According to r2SCAN, Hf on Ge's site next to interstitial H in alpha-quartz GeO2 (space group P3121) (charge +1, C1 symmetry, local vibrational mode: the 3rd highest of 3, mostly of atoms other than the defect's H, in a phonon gap) (remark: its lab check passed, but had no case like this; may lie within the host's longitudinal optical band) has a harmonic frequency of 649 cm⁻¹.

According to r2SCAN, an O atom (bonded to 2 Ga and 1 Zn; 2.92 Å from the defect) at interstitial H (charge +1; as a hydroxyl; nearest metals Ga at 2.4 Å, Zn at 2.6 Å, Ga at 2.7 Å, Ga at 2.9 Å and Zn at 3.0 Å) in amorphous In-Ga-Zn oxide (In:Ga:Zn = 1:3:2) (remark: not checked against measurements; a learned potential made the glass; without the cell's charged background, about 0.2 eV higher per unit of positive charge; with the core hole its sign may differ) has an initial-state O 1s core-level binding energy shift relative to the O average in the defect-free film of 0.00 eV and a defect-induced initial-state shift in the O 1s binding energy of the same atom of 0.02 eV.

According to r²SCAN with half a core hole, an O atom (of a hydroxyl; neighbours Ga at 1.87 Å (which has 4 O), Ga at 2.15 Å (5 O), In at 2.34 Å (6 O); H at 0.995 Å; 1.0 Å from the defect) at interstitial H (charge +1; as a hydroxyl; nearest metals Ga at 2.2 Å, Zn at 2.4 Å, Ga at 2.7 Å, In at 2.8 Å and In at 2.9 Å) in amorphous In-Ga-Zn oxide (In:Ga:Zn = 1:4:1) (remark: such values missed their lab check; a learned potential made the glass) has an O K-edge NEXAFS onset shift referenced to the same atom without the defect of 1.98 eV and an O K-edge XANES centroid shift (same atom, with defect minus without) of 1.35 eV.

According to HSE06, interstitial O in amorphous InGaZnO4 (at a site where it rests at charge 0 as a peroxide ion, with O bonded to Ga at 1.86 Å, and O bonded to Zn at 2.01 Å, In at 2.15 Å, Fermi level at the conduction band minimum, against ½O2) (remark: a learned potential made the glass; not checked against measurements, and a related check on crystals missed; one site in one model; includes a lasting rearrangement of the glass) has a defect formation energy, q = -2 of -1.43 eV.

According to r²SCAN+rVV10, the band of the skeletal bend at N bonded to two C and Hf (mixed with the Hf-N stretch of N bonded to two C and Hf; rock of CH3 bonded to N; one mode per cell) at the reacting site after the step O-H* + HfCp(NMe2)3 → O-Hf(NMe2)3* + CpH on α-cristobalite SiO2(101) with 4.9 single silanols per nm² (1.6 nm² cell) (remark: the product may have lower forms) has a contribution of the assigned motion to the band of 39 %.

According to ωB97M-V/SMD//B3LYP-D4, the first transition state in the aqueous cleavage of the Si-Ge bond of SiH2(GeH3)-GeH3 (a cluster model of SiGe) by F⁻ (1 further explicit water, etchant at 1 mol/L, associative path; at this point: Si-F forms) has a Si-Ge WBO (bond to leaving group) of 0.99, a net atomic charge of the silicon centre from intrinsic atomic orbitals of 0.41 e, a q_IAO(leaving Ge) of 0.23 e and a WBI(Si–F, forming) of 0.11.

According to r²SCAN+rVV10, one H2O molecule in amorphous MgSiO3 (at one cell's bottleneck, in a ring of 2 Mg, 5 Si and 7 O atoms, centred 1.75 Å from the nearest atom of the undisturbed glass, closest contact H to O 1.85 Å, at the transition state) (remark: a learned potential made the glass; for the intact gas, which may also react with the glass; one of the path's saddles is unconfirmed, so the barrier may be too low; a lower path may be missing) has a 7th highest harmonic eigenfrequency of the guest with the glass immobilised of 310 cm⁻¹ and a 8th highest harmonic eigenfrequency of the guest with the glass immobilised of 250 cm⁻¹.

At the r2SCAN level, rhodium aluminide (space group Pm-3m, no. 221) (under [110] uniaxial tensile stress) shows a stored elastic energy at 1% elongation of 1.3 meV/atom, a stored elastic energy at 2.5% elongation of 7.6 meV/atom, a stored elastic energy at 5% elongation of 28.9 meV/atom and a stored elastic energy at 7.5% elongation of 61.8 meV/atom.

At the DD-RSH-CAM level, the point defect Mg_La in cubic lanthanum sesquioxide (substitutional site 8a, coordination number 6 with O ligands, mean bond length at the site 2.45 Å) (remark: a further charge may be stable; this method missed its lab check) shows a most positive stable charge state of 2 e and a minimum stable charge state of -1 e.

According to HISS, an Y_Hf-H_i pair in monoclinic hafnium(IV) oxide (total magnetic moment 1 μB for q = -1 and 0 μB for q = -2, metastable configuration at q = -1) (remark: one charge is never the lowest (negative U); the pair isn't bound at some charges) has a mass-weighted atomic displacement between the relaxed -1 and -2 charge states of 4.00 amu^½ Å and a largest single-atom relaxation between charge states -1 and -2 of 0.55 Å.

At the r²SCAN on HSE06 geometries level, Sb on Ga's site in beta-Ga2O3 (space group C2/m) (charge +1, spin 1/2, on the Ga site with 6 O at a mean 2.00 Å, about Cs symmetry, nucleus: Sb with 6 O at 2.05 to 2.17 Å, part of the defect and with the most spin) (remark: this charge is never the stable one; the isotropic part lacks core polarization; in a test radical the isotropic part was over 25% off the all-electron value) shows an A_iso(¹²¹Sb) of 16075 MHz and a b(¹²¹Sb) (hyperfine convention A∥ = a + 2b) of 7.91 MHz.

At the rev-vdW-DF2 level, the reaction of adsorbed MoO2Cl2 with adsorbed Al to give adsorbed MoO2Cl and adsorbed AlCl on Mo(321) pre-covered with 5.4 Al atoms per nm² (surface cell area 1.11 nm²) (remark: this method missed its lab check on clean surfaces' barriers) shows a coverage-induced shift of the transition-state energy from its clean-surface value, both relative to the gas phase of 1.31 eV.

At the rev-vdW-DF2 level, a bilayer of GaSe-type Ga2SSe (S-Ga-Ga-Se from the bottom) on SnS2 in AbC AccA stacking (sites labeled bottom to top, uppercase for anions and lowercase for cations, strained to the same lattice parameter) (remark: not checked against measurements) shows a potential step (top vacuum minus bottom vacuum) of 333.3 mV, a rigid-layer shear (C) mode frequency of 16.5 cm⁻¹ and an interlayer breathing frequency ω_LB in the rigid-layer model of 30.3 cm⁻¹.

According to ωB97M-V//ωB97X-D3(BJ), the homogeneous gas-phase silylation step SnCl2 + Si2Cl6 → Sn(SiCl3)Cl + SiCl4 (remark: not checked against measurements) has a ΔH_rxn at 298 K of 32.0 kJ/mol, a Gibbs free energy of reaction at 100 °C and 1 bar of 28.5 kJ/mol, a Gibbs free energy of reaction at 200 °C and 1 bar of 27.5 kJ/mol, a Gibbs free energy of reaction at 300 °C and 1 bar of 26.5 kJ/mol and a Gibbs free energy of reaction at 400 °C and 1 bar of 25.5 kJ/mol.

At the ωB97X-D3(BJ) level, the homogeneous gas-phase silylation step RuOF4 + Si2Cl6 → RuO(SiCl3)F3 + SiCl3F (remark: a species has a lower, rearranged form) shows a d(Ru–Si) of the new bond in the first product of 2.41 Å, a MBO of the newly formed Ru–Si bond in product 1 of 0.81 and a Hirshfeld partial charge on the Ru atom of the first product of 0.75 e.

At the HSE06 level, interstitial O near the SiO2/Si0.75Ge0.25(001) interface, with Si0.75Ge0.25 strained to match Si (distance to interface 1 = 2.4 Å, in a-SiO2, CN(Si) = 2 at q = 0, CN(Si) = 2 at q = -2) (remark: one site in one model; the defect moves or rebonds away from this site; its depth differs with its charge; this method missed its lab check) shows a (-1/-2) charge transition level above the a-SiO2 VBM of 4.81 eV and a separation between the amorphous SiO2 conduction-band edge and the -1/-2 trap level, E_C − E_t of 2.67 eV.

At the r²SCAN+rVV10 level, polar orthorhombic (Pca21) Hf0.5Zr0.5O2 with Sc on 6.25% of the cation sites and Cl on 3.12% of the anion sites (stress-free, one quasi-random Hf15Zr15Sc2O62Cl2 cell, lowest unconstrained path found for polarization reversal in 32 formula units) (remark: not checked against measurements) shows a polarization switching barrier of 41.6 meV per formula unit.

According to DD-r²SCAN + one-dimensional multiphonon theory with HSE06 coupling, interstitial H in zinc-blende ZnS (space group F-43m) (net spin 1 μB at charge 0 and 0 μB at charge -1) (remark: one charge is never the lowest (negative U); such values missed their lab check badly, and real capture can be far faster) has a direct multiphonon electron capture cross-section at 300 K, charge state 0 of 3e-20 cm².

At the r²SCAN+rVV10 level, single Ca atom on freestanding 1H-WSe2 monolayer with two adjacent Se column vacancies (four Se atoms missing) (remark: this method missed its lab check; an electronic state is unsure; the highest hop lies on one face, not in the crossing) shows an E_TS − E_free atom for penetration through the sheet of -2.05 eV, a saddle-point energy for Ca permeation through the sheet, relative to bulk Ca of 0.18 eV and an energy change from an adatom on the pristine sheet to the transition state for crossing the sheet of -1.08 eV.

According to r2SCAN, vacancy-assisted cadmium migration in tantalum(IV) carbide (space group Fm-3m, no. 225) (Ta-site substitutional–vacancy pair, vacancy also on the Ta site) (remark: this method missed its lab check; an upper bound) has a diffusion activation energy at constant vacancy concentration of 5.20 eV.

At the r²SCAN+rVV10 level, antipolar orthorhombic Pbca Hf0.5Zr0.5O2 with a cerium cation fraction of 12.5% (lattice-matched to the polar phase's (111) plane under 0% biaxial strain, own minimum-energy orientation, cation disorder from a single Hf14Zr14Ce4O64 SQS) shows a CN_eff(Ce) of 6.8, an average bond distance of Ce to its bonded neighbors of 2.270 Å, a CN_eff(Hf) of 6.9, an average bond distance of Hf to its bonded neighbors of 2.143 Å, a CN_eff(Zr) of 6.8 and an average bond distance of Zr to its bonded neighbors of 2.155 Å.

According to PBEsol on r²SCAN geometries, Ni on Ir's site in IrAl (space group Pm-3m) (remark: not checked against measurements; may not be converged with the cell's size) has a dissolution energy of Ni with elemental bulk Ni and Ir as reference states of 0.51 eV.

According to r²SCAN on HSE06 geometries, the point defect Pd_Ga in gallium monoarsenide (charge -1, spin 1, about C3v symmetry, nucleus: As with 4 Ga at 2.45 to 2.47 Å, 6.18 Å from the atom with the most spin, mean of 6 alike) (remark: the ground state is unsure; sensitive to the k-mesh) has an atomic spin population (Voronoi partitioning) of 0.033 electrons.

According to rev-vdW-DF2, SiH3N(CH3)2(ads) → N(CH3)2(ads) + SiH3(ads) on Mo3Si(110) (Si termination, O precoverage 16.3 nm⁻²) (surface cell area 1.35 nm²) (remark: this method missed its lab check on clean surfaces' barriers; the surface itself rearranges; the layer rearranges into a lower form than its reference; it may split as it lands; the barrier may be too high, as the path starts above the reactants' lowest state; counts from the reactant's rearranged layer; the top may be too high, as its layer is in a higher form than the reactant's; the search may have missed a lower arrangement of the layer; may include a further rebuilding of the surface) has an E_a from the adsorbed reactant of 2.42 eV.